First-principles data

[phonons alone in r2SCAN, at 300 K] rock-salt tantalum carbide: mean free path of electrons at 300 K in r2SCAN = 3.7 nm
[phonons alone in r2SCAN, at 300 K] Zr6CoAs2 (P-62m): mean free path of electrons at 300 K in r2SCAN = 2.9 nm
[phonons alone in r2SCAN, at 300 K] Ti3B3N (Cmcm): mean free path of electrons at 300 K in r2SCAN = 7.4 nm
[phonons alone in r2SCAN, at 300 K] ScNiCu (Pnma): mean free path of electrons at 300 K in r2SCAN = 6.0 nm
[phonons alone in r2SCAN, at 300 K] CeMg2Si2-type BaPd2As2: mean free path of electrons at 300 K in r2SCAN = 8.9 nm
[phonons alone in r2SCAN, at 300 K] Tm4Os7Ge6 (Im-3m): mean free path of electrons at 300 K in r2SCAN = 2.1 nm
[phonons alone in r2SCAN, at 300 K] ordered Hf1.5Zr0.5N (C2/m): mean free path of electrons at 300 K in r2SCAN = 2.8 nm
[phonons alone in r2SCAN, at 300 K] Hf3CSb (Cmcm): mean free path of electrons at 300 K in r2SCAN = 5.8 nm
[phonons alone in r2SCAN, at 300 K] PrNd6Se8 (Fm-3m): mean free path of electrons at 300 K in r2SCAN = 5.1 nm
[phonons alone in r2SCAN, at 300 K] Ni3RhSi4 (Pmn21): mean free path of electrons at 300 K in r2SCAN = 6.9 nm
[phonons alone in r2SCAN, at 300 K] La4CO3 (Cmmm): mean free path of electrons at 300 K in r2SCAN = 6.1 nm
[phonons alone in r2SCAN, at 300 K] Nb3AlC2 (P63/mmc): mean free path of electrons at 300 K in r2SCAN = 6.3 nm